Simulation summary

Crystal  System  Theory  IAO partial charge of Cr [e]  q(catecholate), IAO [e]  Mean IAO partial charge on the H₂O ligands [e]  q_IAO(OH ligand) [e]  Highest IAO charge on any H atom [e]  Unpaired spin population on the Cr atom
[Cr(C6H4O2)(OH)(H2O)3] in aqueous solution  octahedral, quartet, ligand bound by 2 phenolic O; ligand, in any protonation state: catecholate  ωB97M-V/SMD//B3LYP-D4 with no outer waters  1.50  -1.31  0.14  -0.61  0.437  2.90